DFT results

rhombohedral Cu2Pt3 (R-3m, No. 166), at 8 GPa | DFT-PBEsol (remark: without LO-TO splitting) | highest phonon wavenumber at q = 0 (without LO–TO splitting) 266 cm⁻¹
orthorhombic PtTa (Pmma, No. 51), +2% uniaxial strain along [001], other dimensions held | MACE-MPA-0 (machine-learned potential) (remark: without LO-TO splitting) | highest phonon wavenumber at q = 0 (without LO–TO splitting) 132 cm⁻¹